{"formula": "H-terminated Si0.5Ge0.5(001)-(2×1) at the in-plane lattice parameter of Si (−2.0% strain)", "case": "reaction H* + H* → H2(g) (recombinative desorption) at the two atoms of one dimer (Si-H and Ge-H), 2.36 nm² slab cell", "xc": "r2SCAN+rVV10", "remark": "one random arrangement of the alloy; other bonds change too; the surface rearranged as it relaxed", "H-H distance at the transition state (a bond that the reaction forms) [Å]": 1.03, "Si-H distance at the transition state (a bond that the reaction breaks) [Å]": 1.64, "Ge-H distance at the transition state (a bond that the reaction breaks) [Å]": 2.13, "lower bound on the transition state's imaginary frequency [cm-1]": 950}
{"formula": "(101) surface of α-cristobalite SiO2 with 4.9 Q³ silanols per nm²", "case": "reaction O-H* + SiHCl3 → O-SiCl3* + H2 (first ligand exchange), periodic cell with a 1.63 nm² cross section", "xc": "r2SCAN+rVV10", "H-H distance at the transition state (a bond that the reaction forms) [Å]": 1.14, "Si-O distance at the transition state (a bond that the reaction forms) [Å]": 1.77, "O-H distance at the transition state (a bond that the reaction breaks) [Å]": 1.15, "Si-H distance at the transition state (a bond that the reaction breaks) [Å]": 1.63, "lower bound on the transition state's imaginary frequency [cm-1]": 1270}
{"formula": "H-covered Si(001)-2×1, calculated in a cell of four dimers", "case": "reaction H* + H* → H2(g) (recombinative desorption) at the two atoms of one dimer (Si-H and Si-H), 1.18 nm² slab cell", "xc": "r2SCAN+rVV10", "H-H distance at the transition state (a bond that the reaction forms) [Å]": 0.96, "Si-H distance at the transition state (a bond that the reaction breaks, shorter of two) [Å]": 1.69, "Si-H distance at the transition state (a bond that the reaction breaks, longer of two) [Å]": 2.12, "lower bound on the transition state's imaginary frequency [cm-1]": 828}